First-principles data

When Li$_2$BaGeO$_4$ (I-42m, #121) is calculated with hybrid DFT (HSE06) (remark: doubtful), the harmonic average of the effective mass of holes over crystal directions is 1.157 m_e.
We ran DFT (LDA) on stibnite antimony trisulfide (Pnma, #62) (+2.25% [001]/[010] shear strain) and found that its harmonic average of the effective mass of holes over crystal directions is 0.980 m_e.
We ran DFT (r2SCAN) on aluminum titanate (Pnnm, #58) (remark: doubtful) and found that its harmonic average of the effective mass of holes over crystal directions is 4.085 m_e.
We ran DFT (r2SCAN) on BaGa$_2$B$_2$O$_7$ (R32, #155) (remark: doubtful) and found that its harmonic average of the effective mass of holes over crystal directions is 8.594 m_e.
When ordered PbHg$_3$Se$_2$Te$_{1.5}$S$_{0.5}$ (Fmm2, #42) is calculated with DFT-PBEsol (remark: doubtful: the gap is so narrow that the bands may be inverted), the harmonic average of the effective mass of holes over crystal directions is 0.243 m_e.
As measured, unstrained ZnTe (phase not stated) has a hole mass of 0.6 m_e (directional geometric average mass). When wurtzite zinc telluride ((10-10) plane strained biaxially by -2.4%) is calculated with DFT-PBEsol, the harmonic average of the effective mass of holes over crystal directions is 0.238 m_e, the E$_{strain}$ is 10.21 meV/atom and the mean biaxial stress (tension positive) is -2.390 GPa.
When C4H6 (C2/m) (-2.25% biaxial strain in the (001) plane) is calculated with DFT (r2SCAN) (remark: doubtful), the harmonic average of the effective mass of holes over crystal directions is 1.204 m_e.
When K4HgP2 (R-3m) is calculated with DFT (LDA) (remark: doubtful), the harmonic average of the effective mass of holes over crystal directions is 2.179 m_e.
When MgTe (F-43m) (at 3 GPa) is calculated with WC, the harmonic average of the effective mass of holes over crystal directions is 0.406 m_e.
When ordered Cs$_2$AuAs$_{0.5}$P$_{0.5}$ (Amm2, #38) (-1.6% axial strain in the [100] direction) is calculated with DFT-PBEsol, the harmonic average of the effective mass of holes over crystal directions is 0.778 m_e, the E$_{strain}$ is 0.406 meV/atom and the longitudinal stress in uniaxial tension (+) or compression (−) is -0.228 GPa.
We ran DFT (r2SCAN) on Zn5S3Se2 (R3m) and found that its harmonic average of the effective mass of holes over crystal directions is 0.419 m_e.
We ran DFT (LDA) on MgAg2ZrSe4 (I-4) and found that its harmonic average of the effective mass of holes over crystal directions is 1.045 m_e.
We ran DFT (r2SCAN) on Ti2NbVO8F2 (Cm) (remark: doubtful) and found that its harmonic average of the effective mass of holes over crystal directions is 3.698 m_e.
When KLaZr2O6 (Amm2) is calculated with DFT-PBEsol, the harmonic average of the effective mass of holes over crystal directions is 1.386 m_e.
We ran DFT-PBEsol on Mg$_6$S$_4$SeTe (Cm, #8) (remark: doubtful) and found that its harmonic average of the effective mass of holes over crystal directions is 0.530 m_e.
We ran TM on KMgAsO$_4$ (I-4, #82) and found that its harmonic average of the effective mass of holes over crystal directions is 6.059 m_e.
We ran rev-vdW-DF2 on ordered Sn$_{0.75}$Si$_{0.25}$SSe (P2/m, #10) ((100) plane strained biaxially by +1.5%) and found that its harmonic average of the effective mass of holes over crystal directions is 0.755 m_e, its E$_{strain}$ is 4.369 meV/atom and its mean biaxial stress (tension positive) is 1.957 GPa.
We ran DFT (r2SCAN) on Pb$_2$Hf$_2$ZrO$_8$ (C2/m, #12) (at p = 20 GPa) and found that its harmonic average of the effective mass of holes over crystal directions is 0.763 m_e and its median energy of optical transitions is 7.998 eV.
When C6H6INO (P21) is calculated with r2SCAN+rVV10+SOC, the harmonic average of the effective mass of holes over crystal directions is 1.893 m_e.
When YLuC$_3$N$_6$ (Cm, #8) is calculated with DFT-PBEsol (remark: doubtful), the harmonic average of the effective mass of holes over crystal directions is 1.391 m_e.
We ran DFT (r2SCAN) on RbCdCl$_2$Br (P4/mmm, #123) and found that its harmonic average of the effective mass of holes over crystal directions is 0.566 m_e.
When Ca$_2$CdSeO$_6$ (Fm-3m, #225) is calculated with SCAN, the harmonic average of the effective mass of holes over crystal directions is 1.235 m_e.
When ordered Ga$_{0.125}$Al$_{0.875}$P$_{0.25}$As$_{0.75}$ (Pm, #6) (+2% biaxial strain in (100), no Poisson relaxation) is calculated with DFT (LDA), the harmonic average of the effective mass of holes over crystal directions is 0.228 m_e.
When C$_2$H$_7$N$_3$O$_2$ (P-1, #2) (at p = 3 GPa) is calculated with rVV10 (remark: doubtful: two programs disagree under rVV10), the harmonic average of the effective mass of holes over crystal directions is 2.886 m_e.
When RbAu$_2$PSe$_4$ (I222, #23) ((001) plane strained biaxially by +0.75%) is calculated with r2SCAN+SOC, the harmonic average of the effective mass of holes over crystal directions is 0.675 m_e, the E$_{strain}$ is 0.479 meV/atom and the mean biaxial stress (tension positive) is 0.343 GPa.
We ran DFT (r2SCAN) on CsInAs (C2/m) (remark: doubtful) and found that its harmonic average of the effective mass of holes over crystal directions is 1.303 m_e.
We ran DFT (LDA) on Sr₂AsBr (R3̄m) (in the unit cell of Sr₂AsCl) and found that its harmonic average of the effective mass of holes over crystal directions is 0.511 m_e.
When MgLa2ZrO6 (R-3) (+1% biaxial strain in the (0001) plane) is calculated with DFT (r2SCAN), the harmonic average of the effective mass of holes over crystal directions is 1.144 m_e, the median energy of optical transitions is 8.743 eV, the E$_{strain}$ is 2.670 meV/atom and the mean biaxial stress (tension positive) is 3.472 GPa.
We ran hybrid DFT (HSE06) on Sr$_2$UZnO$_6$ (Fm-3m, #225) (remark: doubtful) and found that its harmonic average of the effective mass of holes over crystal directions is 1.240 m_e.
We ran mBJ on CaHfPb$_2$O$_6$ (F-43m, #216) (remark: doubtful) and found that its harmonic average of the effective mass of holes over crystal directions is 1.732 m_e.
When C$_{10}$H$_4$F$_3$NO$_2$S (P2$_1$/c, #14) (at p = 8 GPa) is calculated with HSE06+D3(BJ) (remark: doubtful), the harmonic average of the effective mass of holes over crystal directions is 4.171 m_e.
When K$_3$AgH$_4$ (Imm2, #44) is calculated with N12-SX (remark: doubtful), the harmonic average of the effective mass of holes over crystal directions is 1.377 m_e.